Calculated properties

## W2Mo2Se7Te (Pm), neutral vacancy on the Se sublattice (site 7 of 7), 24-atom supercell, elemental reference states
PET-OMat-S (machine-learned potential) results
remark: doubtful: it includes the strain energy of another functional's geometry
defect formation energy: 2.78 eV